DFT results

Compound	Symmetry	Case	Theory	Remark	Result
tetragonal HfZrSi$_{2}$O$_{8}$	I$\bar{4}$m2, no. 119	+2.4% uniaxial strain along [100]	PBE	-	harmonic mean of the directional hole effective masses 2.286 m_e; strain energy 6.027 meV per atom; longitudinal stress in uniaxial tension (+) or compression (−) 7.370 GPa
monoclinic Cd$_{2}$Bi$_{2}$S$_{4}$IBr	Cm, no. 8	+3.6% biaxial strain in the (001) plane	GLLB-SC	-	harmonic mean of the directional hole effective masses 1.274 m_e
MgCdZnS3	P3m1	+2.4% biaxial strain in the (0001) plane, other dimensions held	PBE	-	harmonic mean of the directional hole effective masses 0.506 m_e; strain energy 9.781 meV per atom; average in-plane stress (tensile positive) 2.898 GPa
ilmenite CdSnO$_{3}$	-	-	PBE	doubtful	harmonic mean of the directional hole effective masses 2.661 m_e
AlB2N2P	P3m1	-	PBEsol	-	harmonic mean of the directional hole effective masses 0.372 m_e
orthorhombic Cu$_{2}$InGaO$_{4}$	Imm2, no. 44	-	PBEsol	doubtful	harmonic mean of the directional hole effective masses 2.884 m_e
monoclinic InAlO$_{3}$	Cm, no. 8	-1.5% uniaxial strain along [001]	PW91	doubtful	harmonic mean of the directional hole effective masses 3.468 m_e
tetragonal SnHfO$_{2}$S	P4/mmm, no. 123	-	PBEsol	-	harmonic mean of the directional hole effective masses 0.114 m_e
α-MgH2	P42/mnm	at 16 GPa	r2SCAN	-	harmonic mean of the directional hole effective masses 0.957 m_e
Pb2ZrTiO6	P4/mmm	at 4.5 GPa	PBE	-	harmonic mean of the directional hole effective masses 0.404 m_e
In7P6As	Imm2	-	PBE	doubtful: the gap is so narrow that the bands may be inverted	harmonic mean of the directional hole effective masses 0.064 m_e
WMoO6	P4/nmm	-	MS2	doubtful: the gap is so narrow that the bands may be inverted	harmonic mean of the directional hole effective masses 1.538 m_e
monoclinic B$_{6}$N$_{5}$P	Cm, no. 8	+1% biaxial strain in the (010) plane	r2SCAN	doubtful	harmonic mean of the directional hole effective masses 0.318 m_e
monoclinic MgZrTa$_{2}$O$_{8}$	Cm, no. 8	-	PBE	doubtful	harmonic mean of the directional hole effective masses 1.513 m_e
tetragonal SrCaHf$_{2}$O$_{6}$	P4/mmm, no. 123	-	LDA	doubtful	harmonic mean of the directional hole effective masses 1.244 m_e
tetragonal Ca$_{2}$AlTaO$_{6}$	I4/m, no. 87	-	PBEsol	doubtful	harmonic mean of the directional hole effective masses 1.732 m_e
trigonal SnHfSi$_{2}$O$_{8}$	P3m1, no. 156	-	revTPSS	-	harmonic mean of the directional hole effective masses 2.198 m_e
CaGaScN2	R3m	-	PBE	doubtful	harmonic mean of the directional hole effective masses 1.413 m_e
rhombohedral Tl$_{3}$AsS$_{3}$	R3m, no. 160	+1% biaxial strain in the (11-20) plane	rSCAN	-	harmonic mean of the directional hole effective masses 0.415 m_e
trigonal InGaAlP$_{3}$	P3m1, no. 156	-	PBEsol	-	harmonic mean of the directional hole effective masses 0.248 m_e; G$_{VRH}$ 41.60 GPa; E$_{VRH}$ 106.0 GPa; C11 140.9 GPa; C12 49.85 GPa
rhombohedral In$_{2}$GaAlS$_{6}$	R3, no. 146	-	PBEsol	-	harmonic mean of the directional hole effective masses 0.644 m_e
trigonal Mg$_{8}$S$_{7}$Se	P3m1, no. 156	+1% uniaxial strain along [0001]	PBEsol	-	harmonic mean of the directional hole effective masses 0.688 m_e; strain energy 0.475 meV per atom; longitudinal stress in uniaxial tension (+) or compression (−) 0.677 GPa
MgSO4	Cmcm	-	PBEsol	doubtful	harmonic mean of the directional hole effective masses 2.109 m_e
tetragonal SrO	P4/nmm, no. 129	-	PBE+D3(BJ)	doubtful	harmonic mean of the directional hole effective masses 1.466 m_e